Calculated properties

## lonsdaleite (C) (P63/mmc), at 8 GPa
rSCAN results
conduction-band effective mass: 0.37 m0
lab value: C (diamond, Fd-3m) at ambient pressure: electron mass 0.386 m_e (single crystal, conductivity, time-resolved cyclotron resonance)

## tetragonal Mg₃Ag₂P₂S (P4/mmm, tetragonal)
AM05 results
formation enthalpy: -0.5 eV per atom

## monoclinic ZrTi₃Si₄ (Pm, monoclinic)
DFT-LDA results
DOS within ~0.2 eV of EF: 0.325 states/eV per atom

## trigonal TaNbCN (P3m1, trigonal), under 5 GPa
DFT (PBE) results
DOS within ~0.2 eV of EF: 0.392 states/eV per atom
mean carrier speed at the Fermi energy: 4.601 10⁵ m/s